First-principles data

[r2SCAN meta-GGA] gallium mononitride (GaN), Si at an interstitial site (Si_i), charge +2 (remark: its structure depends on the supercell's size): on-site force constant of Si (softest direction) = 20.4 eV/Å², on-site force constant of Si (intermediate direction) = 26.6 eV/Å², on-site force constant of Si (stiffest direction) = 33.1 eV/Å²
[DFT (PBEsol)] aluminium nitride (AlN), substitutional Si on the N site (Si_N), charge +1, 2 unpaired electrons (remark: from a small supercell, whose images affect the defect strongly; sensitive to a small gap between the defect's levels): on-site force constant of Si (softest direction) = 11.3 eV/Å², on-site force constant of Si (intermediate direction) = 12.4 eV/Å², on-site force constant of Si (stiffest direction) = 15.9 eV/Å²